Simulation summary

Mn at the Ga position in wurtzite gallium mononitride (charge -1, spin 5/2, about C3v symmetry, nucleus: N with 4 Ga at 1.95 to 1.96 Å, 3.23 Å from the atom with the most spin) was studied in PBEsol on HSE06 geometries, where its isotropic hyperfine parameter A_iso of ¹⁴N equals 0.89 MHz, its b(¹⁴N) in A∥ = a + 2b equals 0.18 MHz, its quadrupolar coupling constant CQ for nitrogen-14 equals 0.04 MHz and its net spin within the atom's Voronoi cell equals 0.011 electrons.